First-principles data

We ran r2SCAN ΔSCF on HSE06 geometries on a Ge atom (bonded to 2 Si at 2.36 to 2.37 Å and 2 Ge at 2.39 to 2.42 Å; 2.7 Å from the defect's centre; 7.8 Å into the Si0.5Ge0.5 from the interface) at interstitial H (charge -1; 7.9 Å into the Si0.5Ge0.5 from the interface) in a stack of SiO2/Si0.5Ge0.5(001) stack with the Si0.5Ge0.5 coherently strained to silicon (remark: atoms' shifts narrowly missed their lab check; one small model of the interface; the alloy is an ordered stand-in) and found that its Ge 2p core-level shift relative to the same atom in the defect-free structure is -0.47 eV.